{"formula": "In2AlN3", "sg": "P63mc", "case": "Ga substituting for Al, 1 in 8", "xc": "r2SCAN+SOC", "energy of substitution [eV]": 1.70}
{"formula": "orthorhombic InAlPSb", "sg": "Pmc2_1, #26", "case": "Si incorporated on the Sb sublattice (Si_Sb), sublattice concentration 1/8", "xc": "DFT-r2SCAN", "remark": "doubtful", "energy of substitution [eV]": 0.92}